Calculated properties

Crystal & System & Functional & Remark & Initial-state contribution to the O 1s binding energy shift from the average over O atoms in the defect-free film [eV] & Defect-induced initial-state shift in the O 1s binding energy of the same atom [eV] \\
\hline
amorphous InGaZnO4 & O atom (bonded to 1 In, 1 Ga and 2 Zn; 3.64 Å from the defect) at an O vacancy holding one H (charge +1; as H on metal; the missing O was bonded to 1 In, 1 Ga and 2 Zn; nearest metals Ga at 2.0 Å, Zn at 2.2 Å, Zn at 2.4 Å, In at 3.0 Å and Ga at 3.1 Å) & r2SCAN & not checked against measurements; a learned potential made the glass; without the cell's charged background, about 0.2 eV higher per unit of positive charge; with the core hole its sign may differ & 0.04 & 0.02 \\